formula & space group & system & method & remark & E_surf [J m⁻²] \\
\hline
(0 1 0)-oriented Ga2CrSb2 surface & Ibam, #72 & 5.8 Å thick & DFT-LDA & doubtful: it includes the strain energy of another functional's geometry & 0.47 \\